Q: What does r2SCAN+rVV10 give for trigonal Sc₃Cu₂Ga intermetallic (P3̄m1)?
A: The net spin moment is 0.00 μ_B/atom.

Q: What does r2SCANh give for cubic BiGa₁₅N₁₆ (bismuth gallium nitride) (Im3̄m)?
A: The net spin moment is 0.00 μ_B/atom.

Q: What does r2SCAN+D4 give for AgTe5 (Cmcm)?
A: The net spin moment is 0.00 μ_B/atom.

Task: estimate the r2SCAN+rVV10 result for orthorhombic CIF₃ (trifluoroiodomethane) (Cmce).
Answer: net spin moment 0.00 μ_B/atom

Task: estimate the r2SCAN+rVV10 result for orthorhombic Ag₆HgSiSe₆ (Pmn2₁).
Answer: net spin moment 0.00 μ_B/atom

Q: What does r2SCAN+rVV10 give for rhombohedral TlLuTe₂ (thallium lutetium telluride) (R3̄m)?
A: The net spin moment is 0.00 μ_B/atom.

Q: What does r2SCAN+rVV10 give for LaGaBi2 (P6/mmm)?
A: The net spin moment is 0.00 μ_B/atom.

Task: estimate the r2SCAN+rVV10 result for orthorhombic Si₂N₃H (silicon nitride imide) (Cmc2₁).
Answer: net spin moment 0.00 μ_B/atom

Q: What does HSEsol give for tetragonal Ag₈Mg₁₆Al₇SbTe₃₂ (I4̄2m)?
A: The net spin moment is 0.00 μ_B/atom.

Q: What does r2SCAN give for rhombohedral MnRh₄Ge₂ (manganese rhodium germanide) (R3̄m)?
A: The net spin moment is 0.00 μ_B/atom.

Task: estimate the r2SCAN result for orthorhombic Ni₃Ru₂ intermetallic (Cmcm) (remark: the magnetic order is undecided).
Answer: net spin moment 0.51 μ_B/atom

Task: estimate the r2SCAN result for monoclinic Cu₃In₂GaSe₆ (copper indium gallium selenide) (C2).
Answer: net spin moment 0.00 μ_B/atom